1. Be2GeO4 [Pc, monoclinic]: r²SCAN r2SCAN full-QHA average linear CTE at room temperature 4.1 ppm/°C, r²SCAN fraction of the positive part of CTE(300 K) compensated by modes with γi < 0 0.00 %
2. CsYHf2Te6 [Cmc21], temperature: 900, bands: hse06, carriers: holes, doping: 19: phonons at Γ and the response to a field (r²SCAN+rVV10) relative permittivity εr (static, AMSET input) 18.5, effective polar phonon frequency in energy units 16 meV